Calculated properties

* monoclinic Hf3ZrSn4S16 in P2/m: PW91 (remark: doubtful: it includes the strain energy of another functional's geometry) mixing enthalpy with respect to Imma ZrSnS4 and Imma HfSnS4 -0.024 meV/atom
* monoclinic HfZrSn2S8 in C2/m: PW91 (remark: doubtful: it includes the strain energy of another functional's geometry) mixing enthalpy with respect to Imma ZrSnS4 and Imma HfSnS4 -0.048 meV/atom